DFT results

- clean (110) surface of tungsten, surface W atom (bonded to 10 W, and to Zn of the adsorbate; level with the adsorbate-free surface's top heavy atom; one of 3 alike) beside intact adsorbed ZnEt2, coverage 0.88 per nm²: r2SCAN+rVV10 (remark: at best metastable, as a reacted form is lower) shortest bond length W-W 2.67 Å, longest bond length W-W 3.24 Å, bond length W-Zn (to the adsorbate) 2.57 Å